First-principles data

[PBE+U] La3Ni2O7 in Cmcm: net spin moment = 0.25 μB/atom